Computed values

We ran HISS on a (010) slab of orthorhombic Cs2AgVS4 in Fddd (film thickness 17.4 Å) and found that its calculated smallest direct gap is 2.371 eV. We ran r²SCAN on a P dopant on an O site (P_O) (site 1 of 2) in rhombohedral MgAl2TiO6 in R3 (substituted fraction x = 1/24) and found that its total magnetization of the cell is 1 Bohr magnetons and its largest single-site spin moment (m_max) is 0.420 Bohr magnetons. We ran HSE12s on a (001) slab of tetragonal Pd4Ag5 in I4/mmm (film thickness 4.0 Å) and found that its calculated E_gap is 0.00 eV. We ran rev-vdW-DF2 on a (100) slab of tetragonal YRh2Zn2 in P4/mbm (film thickness 18.0 Å) and found that its density of states within about 0.2 eV of the Fermi energy is 0.399 states/eV per atom. When a (11-20) slab of hexagonal SrPdP in P-6m2 (film thickness 8.2 Å) is calculated with r²SCAN, the surface energy is 1.12 J/m². When monoclinic Cs2Na2Tl2BiSb in Pm is calculated with LAK, the calculated E_gap is 0.49 eV. When cubic Sr2ZrMnO6 in Fm-3m is calculated with HSE (remark: not the ground state), the volume per atom is 12.3 Å³/atom. We ran HSE on a neutral In antisite on the Bi site (In_Bi) in monoclinic Bi2InSe4I in C2/m (24 atoms per supercell, pure elements as reference) (remark: doubtful: it includes the strain energy of another functional's geometry) and found that its formation enthalpy is 0.21 eV. We ran GGA-PBEsol on a (010) slab of orthorhombic CrFe2Rh3 in Cmmm (film thickness 16.8 Å) (remark: doubtful) and found that its surface energy is 2.76 J/m². We ran HSE06+D3(BJ) on monoclinic Hf4ZrS10 in C2/m and found that its calculated largest energy gap near the Fermi level is 1.774 eV and its calculated energy gap between occupied and unoccupied states is 1.774 eV. When orthorhombic LaScHfPt2 in F222 is calculated with GGA-PBEsol, the bulk elastic modulus is 117 GPa. We ran r²SCAN+D3(BJ)-ATM on the (110) surface of Y3ScAl4 in P4/mmm (7.4 Å film) and found that its surface energy is 1.39 J/m². When Al substituting for Zr (site 1 of 2) in Zr2WTi2C5 in R3m (1 in 8) is calculated with GGA-PBEsol, the ΔE_sub is 3.13 eV. When a (001) slab of monoclinic Pd6Cu2Ge in C2/m (film thickness 15.4 Å) is calculated with r²SCAN, the calculated E_gap is 0.00 eV. When a (110) slab of tetragonal ZrAg4 in I4/m (film thickness 18.5 Å) is calculated with DFT-LDA (remark: doubtful: it includes the strain energy of another functional's geometry), the surface energy is 1.57 J/m². We ran r²SCAN+SOC on a (110) slab of tetragonal V2RhPd2 in I4/mmm (film thickness 7.6 Å) and found that its density of states within about 0.2 eV of the Fermi energy is 1.062 states/eV per atom. When the (010) surface of VRh5 in Cmmm (5.6 Å film) is calculated with r²SCAN, the density of states within about 0.2 eV of the Fermi energy is 0.927 states/eV per atom. When a (11-20) slab of rhombohedral BaSrCuGe in R3m (film thickness 10.8 Å) is calculated with DFT-LDA (remark: doubtful: it includes the strain energy of another functional's geometry), the surface energy is 0.64 J/m². We ran GGA-PBEsol on a Zn dopant on a Cd site (Zn_Cd) in tetragonal MgCdGe2P4 in I-4 (substituted fraction x = 1/5) and found that its calculated largest energy gap near the Fermi level is 1.283 eV and its calculated energy gap between occupied and unoccupied states is 1.283 eV. When a Pb dopant on a Si site (Pb_Si) in cubic V3Si (Pb doping level: 25%) is calculated with r²SCAN, the a-axis lattice constant is 4.762 angstrom, the ⟨d⟩ from the doped site to its 12 NNs is 2.778 angstrom and the relative change in volume per atom is 5.478 %. We ran PET-OMAD-S (machine-learned potential) on a (110) slab of monoclinic BaAg3Sb2 in C2/m (film thickness 13.2 Å) and found that its surface energy is 0.61 J/m². When a neutral vacancy on the P sublattice (V_P) (next to 3 Ga and 1 In) in monoclinic InGa5P6 in P2 (24 atoms per supercell, pure elements as reference) is calculated with SCAN+rVV10 (remark: doubtful: it includes the strain energy of another functional's geometry), the formation enthalpy is 3.12 eV. We ran LC-ωPBE on PtN2 in Pa-3 and found that its calculated largest energy gap near the Fermi level is 7.224 eV and its calculated energy gap between occupied and unoccupied states is 7.224 eV. When orthorhombic HfZr3Co4 in Pmmm is calculated with N12, the density of states within about 0.4 eV of the Fermi energy is 1.136 states/eV per atom.